DFT results

* near-interface O vacancy complexed with 2 H atoms at a-Al2O3/monolayer WSe2, 1.7 Å into the amorphous Al2O3 from interface 1: TASK (remark: one site in one model; a metastable level in HSE06; includes a wider rearrangement of the stack; the same calculation in HSE06 missed its lab check) E_t − E_V (+2/+1, ML WSe2) 1.44 eV